DFT results

Na2Cs2OIBr [I4mm] by r2SCAN+D3(BJ)-ATM (remark: without LO-TO splitting) → highest-frequency Γ mode without LO–TO splitting 298 cm^-1
Ga2Ge2O7 [C2/m] by GGA-PBEsol (remark: without LO-TO splitting) → highest-frequency Γ mode without LO–TO splitting 1044 cm^-1
Cu4ZrMg3 [Im-3m] by PET-OMat-S (machine-learned potential) (remark: without LO-TO splitting) → highest-frequency Γ mode without LO–TO splitting 262 cm^-1
Al2SeSTe [Cc], in the Ga2SeSTe lattice by GGA-PBEsol (remark: without LO-TO splitting) → highest-frequency Γ mode without LO–TO splitting 453 cm^-1
Mo2SiGe3 [Amm2] by GGA-PBEsol (remark: without LO-TO splitting) → highest-frequency Γ mode without LO–TO splitting 340 cm^-1
Au2YGe2 [I4/mmm] by GGA-PBEsol (remark: without LO-TO splitting) → highest-frequency Γ mode without LO–TO splitting 288 cm^-1
Sr3NF3 [Pm-3m] by GGA-PBEsol (remark: without LO-TO splitting) → highest-frequency Γ mode without LO–TO splitting 280 cm^-1
PtScAs [F-43m] by GGA-PBEsol (remark: without LO-TO splitting) → highest-frequency Γ mode without LO–TO splitting 245 cm^-1
FeLaF6 [Fm-3m], -1.6% biaxial strain parallel to (110) by CAM-B3LYP (remark: without LO-TO splitting) → highest-frequency Γ mode without LO–TO splitting 636 cm^-1
Si4GeSn3 [R3] by MACE-MPA-0 (machine-learned potential) (remark: without LO-TO splitting) → highest-frequency Γ mode without LO–TO splitting 312 cm^-1
Ag3LiNa2C6 [R32], +2.25% uniaxial deformation along [11-20], cell otherwise fixed by r²SCAN (remark: without LO-TO splitting) → highest-frequency Γ mode without LO–TO splitting 2010 cm^-1
InZnAu4La [I-4m2] by GGA-PBEsol (remark: without LO-TO splitting) → highest-frequency Γ mode without LO–TO splitting 206 cm^-1
TaRb2SCl5 [I4mm] by PET-MAD-S 1.6+D3(BJ) (machine-learned potential) (remark: without LO-TO splitting) → highest-frequency Γ mode without LO–TO splitting 479 cm^-1
NbRb2SeI2Br3 [Fmm2] by HSE (remark: without LO-TO splitting) → highest-frequency Γ mode without LO–TO splitting 357 cm^-1
chlorine azide [Cmc21], at 4 gigapascals by HSE06+D3 (remark: without LO-TO splitting) → highest-frequency Γ mode without LO–TO splitting 2364 cm^-1
TiCsFrCl6 [F-43m] by GGA-PBEsol (remark: without LO-TO splitting) → highest-frequency Γ mode without LO–TO splitting 325 cm^-1
Zn3Ag2Ni [P4/mmm] by SevenNet-0 (machine-learned potential) (remark: without LO-TO splitting) → highest-frequency Γ mode without LO–TO splitting 189 cm^-1
NbZr2YO8 [I-4] by SevenNet-0+D3(BJ) (machine-learned potential) (remark: without LO-TO splitting) → highest-frequency Γ mode without LO–TO splitting 754 cm^-1
Ga2AlP3 [P3m1] by MACE-MPA-0 (machine-learned potential) (remark: without LO-TO splitting) → highest-frequency Γ mode without LO–TO splitting 426 cm^-1
hexagonal Mn3Ge [P63/mmc], -1.5% uniaxial strain along [0001] by MACE-MPA-0 (machine-learned potential) (remark: without LO-TO splitting) → highest-frequency Γ mode without LO–TO splitting 226 cm^-1
AuKS [Pnma] by r²SCAN (remark: without LO-TO splitting) → highest-frequency Γ mode without LO–TO splitting 334 cm^-1
Cu4Mg2SiGeS8 [Pm] by HSE (remark: without LO-TO splitting) → highest-frequency Γ mode without LO–TO splitting 519 cm^-1
Ir3In2Al [P4/mmm], +2.4% biaxial strain in the (001) plane by r²SCAN (remark: without LO-TO splitting) → highest-frequency Γ mode without LO–TO splitting 348 cm^-1
Ba3Lu2O7 [I4/mmm], +2% biaxial strain in the (110) plane by MACE-MPA-0 (machine-learned potential) (remark: without LO-TO splitting) → highest-frequency Γ mode without LO–TO splitting 495 cm^-1